First-principles data

HSE06 gives CsCuS2Zn (I-4m2) a calculated smallest valence-to-conduction band separation at the same k-point of 2.69 eV.
HSE06 predicts that AsGa2ISe (Pmn21) has a calculated smallest valence-to-conduction band separation at the same k-point of 1.56 eV.
HSE06 gives Cs2CuHCl6 (I4/mmm) a calculated smallest valence-to-conduction band separation at the same k-point of 1.91 eV.
r2SCAN gives CsGaO2 (Cmmm) a calculated smallest valence-to-conduction band separation at the same k-point of 2.90 eV.
HSE06 predicts that 2H-CSi (P63mc) has a calculated smallest valence-to-conduction band separation at the same k-point of 5.06 eV. As measured, CSi (cubic, F-43m) has a smallest direct gap of 6.0 eV (300 K).
r2SCAN predicts that Ca2ZnSi2O7 (P-421m) has a calculated smallest valence-to-conduction band separation at the same k-point of 5.02 eV.
HSE06 predicts that SrB2S4 (I422) has a calculated smallest valence-to-conduction band separation at the same k-point of 3.69 eV.
r2SCAN+rVV10 predicts that CuORb (I4/mmm) has a calculated smallest valence-to-conduction band separation at the same k-point of 1.52 eV.